Computed values

1. Ni2MgSi2, (100) film, ca. 11 Å thick, in the ordered crystal's own setting, outermost Mg sites occupied by In: LDA vacuum work function 4.95 eV
2. CaNb2O6 (space group C2/m): HLE17 electron effective mass m* 1.34 mₑ
3. Pd2Se3 (space group Cmcm, no. 63), sheet, 1L: GW (G₀W₀@r2SCAN) calculated minimum direct energy gap 1.595 eV
4. CuInSiO4 (space group Imma), Ga substituting for Si, 1 in 6: HSE substitution energy E_sub 2.93 eV